formula & symmetry & method & remark & Γ-point TO mode frequency [cm⁻¹] & measured \\
\hline
InTe & Fm-3m & vdW-DF3-opt2 & - & 86.3 & - \\
rock-salt manganese monoxide & - & MS2 & - & 222 & zone-centre TO phonon = 270 cm⁻¹ (reflectance) \\
NaCl-type lithium bromide & - & rVV10 & - & 158 & zone-centre TO phonon = 170.9 cm⁻¹ (300 K) \\
fluorite CdF2 & Fm-3m & r²SCAN+D3 & - & 230 & zone-centre TO phonon = 206 cm⁻¹ (fluorite, 298 K) \\
2H-WSe2 & P63/mmc & BLYP & it relaxed far from the starting structure; the highest polar mode's & 281 & - \\
tetragonal bismuthyl chloride & P4/nmm & r²SCAN+rVV10 & the highest polar mode's & 488 & - \\
xenotime YPO4 & I41/amd & PBEsol & the highest polar mode's & 1036 & - \\
rutile zinc difluoride & - & HSEsol & the highest polar mode's & 391 & - \\
cubic gallium(III) arsenide & - & PBEsol & - & 263 & zone-centre TO phonon = 269 cm⁻¹ (300 K, Raman) \\
Cs$_{2}$HfF$_{6}$ (cesium hexafluorohafnate) & P-3m1 & r2SCAN & the highest polar mode's & 469 & - \\
MgAl2O4 spinel & Fd-3m & PBEsol & the highest polar mode's & 660 & - \\
rock-salt BaSe & Fm-3m & revTPSS & - & 106 & zone-centre TO phonon = 100 cm⁻¹ \\
brucite magnesium dihydroxide & - & HSE06+D3 & the highest polar mode's & 3901 & - \\
Mg$_{2}$Si (magnesium silicide) & Fm-3m & HSE06 & - & 282 & zone-centre TO phonon = 271 cm⁻¹ (300 K, dispersive Fourier reflection spectroscopy) \\
monoclinic lanthanum vanadate & - & HSE06 & the highest polar mode's & 908 & - \\
cubic indium(III) phosphide & F-43m & LAK & - & 291 & zone-centre TO phonon = 307 cm⁻¹ (zincblende, 298 K) \\
cubic BAs & F-43m & PET-OMAD, harmonic, on a structure that the potential relaxed and DFT didn't & - & 688 & zone-centre TO phonon = 704 cm⁻¹ (zincblende, 11B-dominated mode in natural-isotope BAs, no LO-TO splitting observed, Raman spectroscopy) \\
pyrochlore yttrium dititanate & - & revPBE & the highest polar mode's & 509 & - \\
rock-salt strontium selenide & Fm-3m & RPBE & - & 117 & zone-centre TO phonon = 141 cm⁻¹ \\
B1 rubidium iodide & - & AM05 & - & 62.7 & zone-centre TO phonon = 75 cm⁻¹ (infrared reflectivity oscillator fit) \\
K$_{2}$SO$_{4}$ (sulfate of potash) & Pnma & r²SCANh & the highest polar mode's & 1186 & - \\
Cu$_{3}$N (cuprous nitride) & Pm-3m & HSEsol & the highest polar mode's & 692 & - \\
scheelite-type calcium molybdate & - & PBE0 & the highest polar mode's & 816 & - \\
B1 table salt & - & PBEsol & - & 166 & zone-centre TO phonon = 165 cm⁻¹ (300 K, absorption spectra) \\
Nd$_{2}$Zr$_{2}$O$_{7}$ (neodymium zirconate) & Fd-3m & r²SCAN+D3 & the highest polar mode's & 502 & - \\
CsCl-type cesium bromide & - & PET-OMat, harmonic, on a structure that the potential relaxed and DFT didn't & - & 54.6 & zone-centre TO phonon = 75 cm⁻¹ (CsCl type) \\
cubic SrTiO3 & Pm-3m & vdW-DF3-opt2 & the highest polar mode's & 533 & - \\
zinc-blende mercuric selenide & - & r2SCAN & - & 115 & zone-centre TO phonon = 121 cm⁻¹ (cubic) \\
rock-salt CaO & Fm-3m & r²SCAN+D4 & - & 288 & zone-centre TO phonon = 295 cm⁻¹ \\
KF & Fm-3m & r²SCAN+D4 & - & 197 & zone-centre TO phonon = 190 cm⁻¹ (cubic) \\
oldhamite (calcium sulphide) & - & revPBE & - & 203 & zone-centre TO phonon = 229 cm⁻¹ \\
sphalerite zinc telluride & - & optB86b-vdW & - & 175 & zone-centre TO phonon = 177 cm⁻¹ (300 K) \\